Calculated properties

RPBE//r2SCAN+rVV10 gives the reaction Zr* + F* + CH4(g) → Zr(CH3)* + HF(g) at a top Zr atom (originally bonded to 6 F; already out on the surface, 6.4 Å from its lattice site) on fluorinated monoclinic ZrO2(-111), with 18.0 F per nm² (in a rebuilt form of the surface, 1.33 nm² cell) (remark: not checked against measurements; includes a rearrangement of the surface; the surface has many rebuilt forms, and lower ones may exist; the surface is metastable, as it has a lower form) a reaction energy of the ligand uptake step of 4.38 eV. DFT-r2SCAN predicts that an O atom (bonded to 2 In and 1 Ga; 3.92 Å from the defect) at interstitial H (charge +1; as a hydroxyl; nearest metals In at 2.5 Å, In at 2.7 Å, In at 2.9 Å, In at 3.2 Å and In at 3.3 Å) in amorphous indium-gallium oxide (3:1 In:Ga) (remark: such values missed their lab check; a learned potential made the glass) has a C_Q(¹⁷O) of 6.10 MHz and a η (EFG) of 0.03. HSE06 + transition-state theory with a kT/h prefactor predicts that an O vacancy near the SiO<sub>2</sub>/Si<sub>0.75</sub>Ge<sub>0.25</sub>(001) interface, Si<sub>0.75</sub>Ge<sub>0.25</sub> coherently strained to Si (0.1 Å into the amorphous SiO2 from interface 1, total charge +1, reaction: Si-H-Si → Si-Si + H on a nearby anion) (remark: one path at one site in one model; more than one step, with one saddle converged; not checked against measurements) has a log10 of the forward rate constant (s⁻¹) from the ZPE-corrected barrier at 125 °C of -9.4, a log10 of the forward rate constant (s⁻¹) from the ZPE-corrected barrier at 400 °C of 0.0, a log10 of the ZPE-corrected reverse rate constant in s⁻¹ at 125 °C of 0.9 and a log10 of the ZPE-corrected reverse rate constant in s⁻¹ at 400 °C of 6.0. r2SCAN+rVV10 predicts that an isolated Ni adatom at the A-type step (square microfacet) of Ir(111) (remark: functionals disagree on its spin) has a distance to the nearest Ir atom at the step's foot of 2.45 Å, a QTAIM charge at the foot of the step of 0.36 e and a Hirshfeld local magnetic moment magnitude at the bottom of the step of 1.01 μ_B. DFT-HSE06 predicts that K on Ga's site in wurtzite GaN (P63mc) (charge -1, spin 1/2, about Cs symmetry, nucleus: Ga with 4 N at 1.94 to 1.98 Å, 4.95 Å from the atom with the most spin) (remark: the isotropic part lacks core polarization) has an isotropic hf interaction constant a of ⁶⁹Ga of -4.66 MHz and a ⁶⁹Ga anisotropic hyperfine parameter b (A∥ = a + 2b) of 0.18 MHz. HSE06 (relaxed in HSE06) gives self-trapped holes (a peroxide at charge +2) in amorphous Ga-Zn oxide (Ga:Zn = 1:5) (within a few Å of an O site at E<sub>V</sub>, original bond distances 1.89 Å (Ga–O) and 2.02/2.08/2.16 Å (Zn–O)) (remark: a learned potential made the glass; not checked against measurements, and a related check on crystals missed; one site in one model; includes a lasting rearrangement of the glass; a lower form of another sort isn't counted) a (+1/+2) double donor level below the conduction band of 0.64 eV, a (0/+1) donor level below the conduction band of 2.39 eV, a (+1/+2) double donor level above the valence band of 1.96 eV and a (0/+1) donor level above the valence band of 0.20 eV. rev-vdW-DF2//r2SCAN+rVV10 gives the reaction Si2H6 → SiH3* + SiH3* (dissociative adsorption) on Cu(111) clean surface (0.88 nm² surface cell) (remark: not checked against measurements) an E<sub>ads</sub> of the unreacted molecule (negative = bound) of -0.85 eV, an energy of reaction, from isolated reactants to product of -0.71 eV and a reaction energy relative to the separated reactants, product at the best site found of -1.16 eV. r2SCAN ΔSCF gives a metal with a share of the trapped electrons at an O vacancy (charge 0) in non-crystalline In–Ga–Zn oxide with [In]:[Ga]:[Zn] = 2:1:2 (remark: not checked against measurements; a learned potential made the glass; some sites may ionize in a larger cell; some sites include a lasting rearrangement of the glass) a mean Zn 2p core-level binding-energy shift over 12 Zn sites (relative to the Zn mean in the defect-free film) of 0.10 eV, a minimum Zn 2p core-level shift (CLS) across 12 Zn sites, referenced to the mean Zn binding energy in the defect-free film of -0.26 eV, a highest Zn 2p core-level shift among 12 Zn sites, relative to the mean Zn 2p binding energy of the defect-free film of 0.51 eV and a 1σ width of the Zn 2p core-level shift (CLS) distribution for the 12 sites where that species is Zn of 0.25 eV.